According to r2SCAN+rVV10, the reaction [C6H17N2Si]* + HfCl4 → Cl* + [C6H17N2Si]HfCl3* at a full inhibitor layer of bis(dimethylamino)dimethylsilane (bound by SiMe2(NMe2)2 → SiC6H17N2* + ½ H2; 2.0 per nm²) on clean (110) surface of molybdenum (slab cell with a surface area of 1.54 nm²) (remark: an unconfirmed saddle) has a Bader net atomic charge of the reacting Mo at the saddle point of 0.12 e, a Bader net atomic charge of the reacting N at the saddle point of -1.45 e, a Bader net atomic charge of the reacting Hf at the saddle point of 2.33 e and a Bader net atomic charge of the reacting Cl at the saddle point of -0.74 e.